First-principles data

| Compound | Space group | Case | Method | Remark | Result |
|---|---|---|---|---|---|
| monoclinic gallia | - | chlorine-beryllium pair (Cl$_{\mathrm{O}}$–Be$_{\mathrm{Ga}}$), charge +1, spin 1/2, on the Ga site with 4 O at a mean 1.84 Å and the O site with 3 Ga at a mean 1.91 Å, about C1 symmetry, nucleus: Be with 3 O at 1.57 to 1.68 Å and 1 Cl at 2.15 Å, part of the defect, 1.68 Å from the atom with the most spin | HSE06 | - | A$_{iso}$(⁹Be) 2.97 MHz; axial component b of the beryllium-9 hyperfine tensor (A∥ = A$_{iso}$ + 2b) -1.13 MHz; quadrupole interaction constant eQV_zz/h for ⁹Be 1.44 MHz; EFG asymmetry parameter η 0.78; atomic spin population (Voronoi partitioning) -0.007 electrons; l = 0 projected spin population in the atom's PAW sphere -0.002 electrons |
| 4H-SiC | P63mc | Be on Si's site next to Mg on Si's site, 4H polytype, charge -1, spin 1/2, on the hexagonal site of Si and the hexagonal site of Si, about C1 symmetry, nucleus: Be with 3 C at 1.78 to 1.82 Å, part of the defect, 3.61 Å from the atom with the most spin | PBEsol on HSE06 geometries | may be spin-contaminated | A$_{iso}$(⁹Be) 0.19 MHz; axial component b of the beryllium-9 hyperfine tensor (A∥ = A$_{iso}$ + 2b) 0.11 MHz; quadrupole interaction constant eQV_zz/h for ⁹Be 1.31 MHz; atomic spin population (Voronoi partitioning) 0.002 electrons |
| carbon (C) | Fd$\bar{3}$m | magnesium-beryllium pair (Mg$_{\mathrm{C}}$–Be$_{\mathrm{C}}$), charge -1, spin 1/2, about Cs symmetry, nucleus: Be with 6 C at 1.62 to 1.92 Å and 1 Mg at 1.91 Å, part of the defect, 3.43 Å from the atom with the most spin | HSE06 | - | A$_{iso}$(⁹Be) 0.64 MHz; axial component b of the beryllium-9 hyperfine tensor (A∥ = A$_{iso}$ + 2b) -0.17 MHz; quadrupole interaction constant eQV_zz/h for ⁹Be 2.18 MHz; EFG asymmetry parameter η 0.03; atomic spin population (Voronoi partitioning) 0.002 electrons; integrated p spin density inside the atomic PAW sphere 0.002 electrons |
| aluminium nitride (AlN) | - | beryllium-beryllium pair (Be$_{\mathrm{Al}}$–Be$_{\mathrm{Al}}$), charge -1, spin 1/2, about Cs symmetry, nucleus: Be with 3 N at 1.71 to 1.73 Å, part of the defect, 2.6 Å from the atom with the most spin | PBEsol on HSE06 geometries | - | A$_{iso}$(⁹Be) -0.03 MHz; axial component b of the beryllium-9 hyperfine tensor (A∥ = A$_{iso}$ + 2b) -0.54 MHz; quadrupole interaction constant eQV_zz/h for ⁹Be 1.88 MHz; atomic spin population (Voronoi partitioning) 0.014 electrons |
| gallium(III) arsenide (GaAs) | - | beryllium-arsenic pair (Be$_{\mathrm{Ga}}$–As$_{\mathrm{Ga}}$), charge 0, spin 1/2, about Cs symmetry, nucleus: Be with 4 As at 2.27 to 2.29 Å, part of the defect, 6.31 Å from the atom with the most spin | r2SCAN on HSE06 geometries | - | A$_{iso}$(⁹Be) 0.35 MHz; axial component b of the beryllium-9 hyperfine tensor (A∥ = A$_{iso}$ + 2b) -0.18 MHz; quadrupole interaction constant eQV_zz/h for ⁹Be 0.17 MHz; atomic spin population (Voronoi partitioning) 0.009 electrons |
| elemental silicon (Si) | - | beryllium substitutional (Be$_{\mathrm{Si}}$), charge -1, spin 1/2, about Cs symmetry, nucleus: Be with 4 Si at 2.20 to 2.33 Å, part of the defect, 2.33 Å from the atom with the most spin | r2SCAN on HSE06 geometries | probably depends on the cell's size | A$_{iso}$(⁹Be) -1.76 MHz; axial component b of the beryllium-9 hyperfine tensor (A∥ = A$_{iso}$ + 2b) -1.38 MHz; quadrupole interaction constant eQV_zz/h for ⁹Be 0.58 MHz; atomic spin population (Voronoi partitioning) 0.094 electrons |